First-principles data

Calculations on the (11-20) surface of HfZr in P-6m2 (8.0 Å film) with PET-OMat-S (machine-learned potential) yield a specific surface energy of 1.76 J m⁻².
Calculations on ordered Mg0.75Zn0.25O(11-20) in P3m1, #156 (6.6 Å slab) with DFT-PBE yield a specific surface energy of 1.20 J m⁻².
Calculations on C54 titanium digermanide(1 0 0) in Fddd, #70 (6.3 Å slab) with DFT-PBE yield a specific surface energy of 1.53 J m⁻².
With PW91, we obtain for cubic tripotassium antimonide(1 1 0) (11.9 Å slab) (remark: doubtful: it includes the strain energy of another functional's geometry) a specific surface energy of 0.22 J m⁻².
With DFT (LDA), we obtain for MgZn2-type BaMg2(10-10) (16.8 Å slab) a specific surface energy of 0.56 J m⁻².
With DFT-PBE, we obtain for ordered Mg0.5Cd0.5Se(11-20) in R3m, #160 (10.8 Å slab) a specific surface energy of 0.35 J m⁻².
Calculations on bcc wolfram(1 1 0) (8.9 Å slab) with PW91 (remark: doubtful: it includes the strain energy of another functional's geometry) yield a specific surface energy of 3.28 J m⁻². Experimentally, W (Im-3m) has a mean surface energy of 2.8 J/m² (crystal-vapor).
Calculations on the (111) surface of Ca3Sr in Pm-3m (9.7 Å film) with DFT (LDA) yield a specific surface energy of 0.64 J m⁻².
With MEAM (force field), we obtain for D03 Fe3Ni(1 1 0) (4.0 Å slab) a specific surface energy of 2.20 J m⁻².
With r2SCAN+rVV10, we obtain for the (11-20) face of cobalt germanide Co3Ge2 in P-6m2, #187 (7.9 Å slab) (remark: doubtful: it includes the strain energy of another functional's geometry) a specific surface energy of 1.72 J m⁻².
With PBE+D3(BJ), we obtain for the (11-20) surface of Al4AsSb3 in R3m (4.3 Å film) (remark: doubtful: it includes the strain energy of another functional's geometry) a specific surface energy of 0.65 J m⁻².
With DFT-PBE, we obtain for the (11-20) face of PtNiAl3 intermetallic in P3m1, #156 (4.1 Å slab) a specific surface energy of 1.50 J m⁻².
Calculations on the (11-20) face of scandium copper aluminum oxide ScCu2AlO4 in P-3m1, #164 (4.5 Å slab) with AM05 (remark: doubtful: it includes the strain energy of another functional's geometry) yield a specific surface energy of 1.32 J m⁻².
With AM05, we obtain for the (1 1 1) face of vacancy-ordered double perovskite cesium hexaiodostannate(IV) (7.0 Å slab) (remark: doubtful: it includes the strain energy of another functional's geometry) a specific surface energy of 0.05 J m⁻².
With DFT (LDA), we obtain for Zn3S2Se(0 1 0) in Cc, #9 (17.2 Å slab) a specific surface energy of 0.59 J m⁻².
Calculations on the (0 1 0) face of indium gallium phosphide InGa2P3 in Imm2, #44 (5.9 Å slab) with DFT-PBEsol yield a specific surface energy of 0.86 J m⁻².
With r2SCAN+SOC, we obtain for the (0 0 1) face of Hf2ZrMoPb2 intermetallic in Immm, #71 (22.7 Å slab) (remark: doubtful: it includes the strain energy of another functional's geometry) a specific surface energy of 0.60 J m⁻².
With DFT-PBE, we obtain for the (0001) surface of HgSn3 in P63/mmc (8.2 Å film) (remark: doubtful: it includes the strain energy of another functional's geometry) a specific surface energy of 0.26 J m⁻².
Calculations on the (001) surface of alpha-cristobalite-like CO2 in P41212 (9.9 Å film) with BLYP (remark: doubtful: it includes the strain energy of another functional's geometry) yield a specific surface energy of -0.93 J m⁻².
Calculations on ordered Ni2Ge0.5Si0.5(1 0 0) in Pmn21, #31 (5.6 Å slab) with r2SCAN+SOC (remark: doubtful: it includes the strain energy of another functional's geometry) yield a specific surface energy of 1.95 J m⁻².
Calculations on the (100) surface of Ba2PdO3 in Immm (3.9 Å film) with DFT-r2SCAN yield a specific surface energy of 0.75 J m⁻².
Calculations on the (1 0 0) face of calcium beryllium germanide CaBe2Ge2 in P4/nmm, #129 (5.9 Å slab) with MACE-MPA-0 (machine-learned potential) yield a specific surface energy of 0.83 J m⁻².
With MACE-MPA-0 (machine-learned potential), we obtain for tantalum(V) oxide(0 0 1) in C2/m, #12 (10.3 Å slab) a specific surface energy of 0.84 J m⁻².
Calculations on the (100) surface of Nb2W2Mo in C2/m (12.9 Å film) with PET-MAD-S 1.6 (machine-learned potential) yield a specific surface energy of 2.85 J m⁻².
Calculations on the (0 1 0) face of indium gallium aluminum phosphide InGaAlP3 in Imm2, #44 (6.0 Å slab) with DFT-PBEsol (remark: doubtful: it includes the strain energy of another functional's geometry) yield a specific surface energy of 0.89 J m⁻².
With AM05, we obtain for omega-phase zirconium(0001) (8.3 Å slab) (remark: doubtful: it includes the strain energy of another functional's geometry) a specific surface energy of 2.32 J m⁻². When Zr (α (hcp), P63/mmc) is measured, the mean surface energy is 1.9 J/m².
Calculations on monoclinic dicopper tin trisulfide(0 1 0) (11.4 Å slab) with MACE-MPA-0 (machine-learned potential) yield a specific surface energy of 0.44 J m⁻².
Calculations on fcc nickel(0 0 1) (15.8 Å slab) with DFT-r2SCAN yield a specific surface energy of 2.55 J m⁻². Measurements on Ni (Fm-3m) find a mean surface energy of 1.86 J/m².
With DFT-PBEsol, we obtain for the (110) surface of Zr2PtCu in P4/mmm (7.0 Å film) a specific surface energy of 1.76 J m⁻².
Calculations on trigonal tellurium(10-11) (11.6 Å slab) with PET-MAD-S 1.6 (machine-learned potential) yield a specific surface energy of 0.49 J m⁻².
With DFT-PBEsol, we obtain for the (11-20) face of scandium gallium aluminum nitride ScGaAlN3 in P3m1, #156 (7.6 Å slab) (remark: doubtful: it includes the strain energy of another functional's geometry) a specific surface energy of 2.59 J m⁻².
Calculations on the (010) surface of HfZrS4 in P21/c (12.5 Å film) with DFT-PBE (remark: doubtful: it includes the strain energy of another functional's geometry) yield a specific surface energy of 0.38 J m⁻².